gas-phase reaction Sc(MeCp)3 + NH3 → Sc(MeCp)2(NH2) + MeCpH / transition-state theory on ωB97M(2)//PBE0-D3(BJ) (remark: not checked against measurements; the barrier from the reactants' complex may be much higher) / log10 of the effective first-order rate constant in s⁻¹ for 100 Pa of coreactant at 200 °C -0.9 / log10 of the effective first-order rate constant in s⁻¹ for 100 Pa of coreactant at 300 °C -0.3 / log10 of the effective first-order rate constant in s⁻¹ for 100 Pa of coreactant at 400 °C 0.2
gas-phase reaction As(OEt)3 + NH3 → As(NH2)(OEt)2 + EtOH / transition-state theory on r²SCAN-D4//PBE0-D3(BJ) (remark: not checked against measurements; the barrier from the reactants' complex may be much higher) / log10 of the effective first-order rate constant in s⁻¹ for 100 Pa of coreactant at 200 °C -6.9 / log10 of the effective first-order rate constant in s⁻¹ for 100 Pa of coreactant at 300 °C -5.4 / log10 of the effective first-order rate constant in s⁻¹ for 100 Pa of coreactant at 400 °C -4.3
gas-phase reaction FeCp2 + H2O → FeCp(OH) + CpH / transition-state theory on ωB97M-V//PBE0-D3(BJ) (remark: not checked against measurements; unsure, as CCSD(T) disagrees; spin-contaminated; the products need a change of spin; the barrier from the reactants' complex may be much higher) / log10 of the effective first-order rate constant in s⁻¹ for 100 Pa of coreactant at 200 °C -17.3 / log10 of the effective first-order rate constant in s⁻¹ for 100 Pa of coreactant at 300 °C -13.5 / log10 of the effective first-order rate constant in s⁻¹ for 100 Pa of coreactant at 400 °C -10.9
gas-phase reaction TaCl5 + NH3 → TaCl4(NH2) + HCl / transition-state theory on ωB97M-V//PBE0-D3(BJ) (remark: not checked against measurements; the barrier from the reactants' complex may be much higher) / log10 of the effective first-order rate constant in s⁻¹ for 100 Pa of coreactant at 200 °C -0.2 / log10 of the effective first-order rate constant in s⁻¹ for 100 Pa of coreactant at 300 °C 0.3 / log10 of the effective first-order rate constant in s⁻¹ for 100 Pa of coreactant at 400 °C 0.7